DFT results

[BEEF-vdW] cobalt carbonate (#167): theoretical direct gap Eg^dir = 0.92 eV
[r2SCAN0] Ba2B6O9(OH)4 (P21): theoretical direct gap Eg^dir = 8.37 eV
[r2SCANh] strontium copper oxychloride (#139): theoretical direct gap Eg^dir = 2.78 eV
[HSE06] β-germanium nitride: theoretical direct gap Eg^dir = 3.74 eV